Within PBE+D3(BJ), a sheet of hexagonal GaTe (space group P6_3/mmc) (2 layers) is found to have a cleavage energy of 0.31 J/m². Within PET-OMat-S+D3(BJ) (machine-learned potential), a sheet of tetradymite-type Bi2Te2Se (space group R-3m) (3 layers) is found to have a cleavage energy of 0.42 J/m². Within r2SCAN+D3(BJ), a sheet of Ga2TeSe (space group R3m) (3 layers) is found to have a cleavage energy of 0.28 J/m². A sheet of In2NCl (space group Pmn21) (1 layer) was studied in LDA, where its cleavage energy equals 0.34 J/m². A sheet of Mo2SeS3 (space group Cm) (2 layers) was studied in PBE+D3(BJ), where its cleavage energy equals 0.56 J/m². A sheet of CoSe (space group P4/nmm) (4 layers) was studied in PBE+D3(BJ), where its cleavage energy equals 0.73 J/m². Within PBE+D3(BJ), a sheet of TaPbPCl (space group P3m1) (1 layer) is found to have a cleavage energy of 0.36 J/m². A sheet of In2AsBi (space group P4mm) (1 layer) was studied in r2SCAN+D3(BJ), where its cleavage energy equals 0.57 J/m². A sheet of monoclinic InSe (space group C2/m) (2 layers) was studied in MACE-MPA-0+D3(BJ) (machine-learned potential), where its cleavage energy equals 0.49 J/m². Within PET-OMAD-S+D3(BJ) (machine-learned potential), a sheet of Sn3GeS8 (space group P2/m) (2 layers) is found to have a cleavage energy of 0.52 J/m². A sheet of PtSnS2Se2 (space group Pm) (2 layers) was studied in PET-MAD-S 1.6+D3(BJ) (machine-learned potential), where its cleavage energy equals 0.39 J/m². Within LDA, a sheet of WSSe (space group R3m) (2 layers) is found to have a cleavage energy of 0.23 J/m². A sheet of Sn3MgO4 (space group Pmm2) (2 layers) was studied in MACE-MPA-0+D3(BJ) (machine-learned potential), where its cleavage energy equals 0.60 J/m². A sheet of SnCaF2I2 (space group P4mm) (2 layers) was studied in LDA, where its cleavage energy equals 0.18 J/m². Within PBE+D3(BJ), a sheet of ZnSiCS (space group R3m) (2 layers) is found to have a cleavage energy of 0.51 J/m². Within PBE+D3(BJ), a sheet of SnSSe (space group P3m1) (3 layers) is found to have a cleavage energy of 0.36 J/m². A sheet of alpha-TiCl3 (1 layer) was studied in rev-vdW-DF2, where its cleavage energy equals 0.23 J/m². Within rev-vdW-DF2, a sheet of BiAgPCl (space group R3m) (1 layer) is found to have a cleavage energy of 0.81 J/m². A sheet of ZnCdCl4 (space group P2/m) (1 layer) was studied in PET-OMat-S+D3(BJ) (machine-learned potential), where its cleavage energy equals 0.20 J/m². Within PBE+D3(BJ), a sheet of VZrAs2Cl2 (space group Pm) (2 layers) is found to have a cleavage energy of 0.47 J/m². Within MACE-MPA-0+D3(BJ) (machine-learned potential), a sheet of BiSbSeTe2 (space group P2_1/m) (1 layer) is found to have a cleavage energy of 0.43 J/m². Within PBE+D3(BJ), a sheet of TiSnSSe3 (space group Cm) (2 layers) is found to have a cleavage energy of 0.38 J/m². A sheet of ReMoS4 (space group Pm) (2 layers) was studied in PBE+D3(BJ), where its cleavage energy equals 0.59 J/m². A sheet of Ga2SeS (space group R3m) (2 layers) was studied in PET-OMat-S+D3(BJ) (machine-learned potential), where its cleavage energy equals 0.31 J/m². Within PBE+D3(BJ), a sheet of NbHfS4 (space group P2/m) (4 layers) is found to have a cleavage energy of 0.54 J/m². A sheet of Pb3MgI8 (space group P2/m) (1 layer) was studied in PBEsol+D3, where its cleavage energy equals 0.25 J/m². Within PBE+D3(BJ), a sheet of SnVS4 (space group P2/m) (2 layers) (remark: doubtful: the cells may differ in a second way, such as a distortion that only some of them made, so their differences needn't come from the stated change) is found to have a cleavage energy of 0.44 J/m². Within LDA, a sheet of α-GeS (2 layers) is found to have a cleavage energy of 0.59 J/m². A sheet of Ga4Te2SeS (space group Cm) (2 layers) was studied in PET-OMat-S+D3(BJ) (machine-learned potential), where its cleavage energy equals 0.31 J/m². Within r2SCAN+rVV10, a sheet of MoNbS4 (space group C2/m) (2 layers) is found to have a cleavage energy of 0.40 J/m². A sheet of AuBr (space group P4_2/ncm) (4 layers) was studied in PET-OMAD-S+D3(BJ) (machine-learned potential), where its cleavage energy equals 0.49 J/m². Within MACE-MPA-0+D3(BJ) (machine-learned potential), a sheet of Sb2SeTe2 (space group Pm) (1 layer) is found to have a cleavage energy of 0.46 J/m².